1. Mo5Ge3 (I4/mcm): r²SCAN formation energy -0.10 eV per atom
2. LaGe (Pnma): r²SCAN formation energy -0.93 eV per atom
3. CsHI4 (P-1): r2SCAN+rVV10 formation energy -0.60 eV per atom
4. LaScHfIr2 (I-4m2): r²SCAN formation energy -0.88 eV per atom
5. Li3Mn2TiS6 (C2/m): r²SCAN formation energy -1.33 eV per atom
6. Ti2NiP5 (Pnma): r²SCAN formation energy -0.82 eV per atom
7. CeYBr5 (P2_1/m): r2SCAN+rVV10 formation energy -2.10 eV per atom
8. K2SmP2S7 (C2): r2SCAN+rVV10 formation energy -1.21 eV per atom
9. calcite-type SrCO3 (R-3c): r²SCAN formation energy -2.41 eV per atom [measured: SrCO3 (Pnma): formation enthalpy = -290.9 kcal/mol (298 K)]
10. PdPtP (Pnma): r²SCAN formation energy -0.43 eV per atom
11. AgCu2MnSe4 (I-42m): r²SCAN formation energy -0.31 eV per atom
12. Pd2CuAg (R3m): r²SCAN formation energy -0.07 eV per atom
13. Y2ScZn2 (Immm): r²SCAN formation energy -0.25 eV per atom
14. Rb2NiAuO4 (Cm): r2SCAN+U formation energy -1.09 eV per atom
15. Bi2SnS4 (C2/m): r2SCAN+rVV10 formation energy -0.43 eV per atom
16. Cu2AsO4 (P-1): r2SCAN+U formation energy -1.07 eV per atom
17. Na2SrThO4 (P2/m): r²SCAN formation energy -2.82 eV per atom
18. C11H13NO3S (P-1): r2SCAN+rVV10 formation energy -0.23 eV per atom
19. Hf5Al (Cmmm): r²SCAN formation energy -0.13 eV per atom
20. Ba2CaMnN4 (Pbca): r²SCAN formation energy -0.92 eV per atom
21. Y2Pt6Sn (C2/m): r²SCAN formation energy -0.96 eV per atom
22. Ca2Rh2Sb (C2/c): r²SCAN formation energy -0.77 eV per atom
23. ThPo2Cl2 (C2/m): r2SCAN+rVV10 formation energy -1.59 eV per atom
24. Ba3SrS (Pm-3m): r2SCAN+rVV10 formation energy -0.90 eV per atom